Calculated properties

According to r²SCAN+rVV10, a 3-atom Ni cluster on β-Si3N4(10-10) with 4.5 NH2 and 4.5 NH per nm² (lowest flat-lying form) (remark: may include a change of the surface itself; an atom lies within the surface; the flat form isn't level) has a shortest Ni-Ni distance within the cluster of 2.28 Å, a shortest distance to a surface N atom of 1.94 Å, a net Bader charge on the cluster of 0.13 e, a net Hirshfeld spin moment on the cluster of 2.0 μB and an adhesion energy against the free cluster frozen in this shape (positive if bound) of 3.65 eV.